Simulation summary

r2SCAN+rVV10 predicts that AgBr2ClTl2 in Cmc21, no. 36 has an effective electron mass in the c direction of 0.35 m_e, an effective electron mass in the b direction of 0.65 m_e and an electron effective mass along a of 1.1 m_e.

DFT (r2SCAN) predicts that Br2FN3Sr6 in P-3m1, no. 164 has a conduction-band effective mass parallel to the ab plane of 0.41 m_e and an effective electron mass in the c direction of 0.60 m_e.

DFT (r2SCAN) gives BiClMnS2 in Pnma, no. 62 an effective electron mass in the b direction of 0.27 m_e, an electron effective mass along a of 1.2 m_e and an effective electron mass in the c direction of 1.7 m_e.

DFT (r2SCAN) predicts that NaO4Re in I41/a, no. 88 has a conduction-band effective mass parallel to the ab plane of 2.5 m_e and an effective electron mass in the c direction of 5.8 m_e.

r2SCAN+U predicts that B2CoO6Si in R-3, no. 148 has a conduction-band effective mass parallel to the ab plane of 20 m_e and an effective electron mass in the c direction of 48 m_e.

r2SCAN+U predicts that V4O5F7 in P1 has an electron effective mass along a direction 14° from [111] of 0.98 m_e and an electron effective mass along a direction 28° from [10−1] of 1.3 m_e.

r2SCAN+rVV10 gives C5H12CdCl3N in Cc, no. 9 an electron effective mass along a direction 13° from [10−1] of 0.61 m_e, an electron effective mass along a direction 19° from [101] of 0.79 m_e and an effective electron mass in the b direction of 2.4 m_e.

r2SCAN+rVV10 predicts that HgINO3 in Pnma, no. 62 has an effective electron mass in the b direction of 0.97 m_e, an electron effective mass along a of 1.0 m_e and an effective electron mass in the c direction of 1.3 m_e.

DFT (r2SCAN) gives AmF6Li2 in P-31m, no. 162 a conduction-band effective mass parallel to the ab plane of 31 m_e and an effective electron mass in the c direction of 15 m_e.

DFT (r2SCAN) gives NaCuHf2Se5 in Cmcm an electron effective mass along a of 0.24 m_e, an effective electron mass in the c direction of 3.6 m_e and an effective electron mass in the b direction of 20 m_e.

r2SCAN+rVV10 gives GaLiP2Se6 in P-31c, no. 163 a conduction-band effective mass parallel to the ab plane of 0.22 m_e and an effective electron mass in the c direction of 0.32 m_e.

r2SCAN+rVV10 gives C24H38Br2NiO2P2 in P-1, no. 2 an electron effective mass along a direction 5° from [110] of 6.1 m_e, an electron effective mass along a direction 3° from [011] of 17 m_e and an electron effective mass along a direction 20° from [1−11] of 39 m_e.

r2SCAN+rVV10 predicts that GaRbS2 in C2/c, no. 15 has an effective electron mass at 3° to the ab-plane normal of 0.51 m_e and a me* perpendicular to that axis of 0.28 m_e.

DFT (r2SCAN) gives Be2F6Sr in C2/c, no. 15 an effective electron mass at 20° to the ab-plane normal of 0.52 m_e, an effective electron mass in the b direction of 0.61 m_e and an electron effective mass along a direction 5° from [10−1] of 0.62 m_e.

DFT (r2SCAN) gives Tl3Cd2SnF9 in P-3m1 a conduction-band effective mass parallel to the ab plane of 1.5 m_e and an effective electron mass in the c direction of 0.87 m_e.

r2SCAN+rVV10 gives BiAl2Se4 in P4/nnc a conduction-band effective mass parallel to the ab plane of 1.7 m_e and an effective electron mass in the c direction of 2.0 m_e.

r2SCAN+U predicts that Cl6Na3Ti in P21/c, no. 14 has an electron effective mass at 4° from the c axis of 5.6 m_e, a conduction-band effective mass 4° off the bc-plane normal of 8.3 m_e and an effective electron mass in the b direction of 12 m_e.

r2SCAN+U+rVV10 gives Cl6LiMoTl2 in R-3m, no. 166 a conduction-band effective mass parallel to the ab plane of 1.7 m_e and an effective electron mass in the c direction of 4.5 m_e.

DFT (r2SCAN) predicts that Na3LiZr3Se8 in R-3m has a conduction-band effective mass parallel to the ab plane of 0.53 m_e and an effective electron mass in the c direction of 1.6 m_e.

DFT (r2SCAN) predicts that CuLiO in I4/mmm, no. 139 has a conduction-band effective mass parallel to the ab plane of 0.66 m_e and an effective electron mass in the c direction of 0.58 m_e.

DFT (r2SCAN) predicts that CuH4KNa2 in I-4, no. 82 has a conduction-band effective mass parallel to the ab plane of 0.80 m_e and an effective electron mass in the c direction of 0.85 m_e.

r2SCAN+rVV10 predicts that GdKMgSe3 in Cmcm, no. 63 has an effective electron mass in the c direction of 9.8 m_e and an electron effective mass along a of 15 m_e.

r2SCAN+U+rVV10 predicts that Cl7Mn2Tl2 in C2/m, no. 12 has an electron mass 7° off the a-axis of 4.7 m_e, an effective electron mass at 7° to the ab-plane normal of 12 m_e and an effective electron mass in the b direction of 34 m_e.

r2SCAN+rVV10 predicts that CsPmGeBr6 in P312 has a conduction-band effective mass parallel to the ab plane of 1.7 m_e and an effective electron mass in the c direction of 2.9 m_e.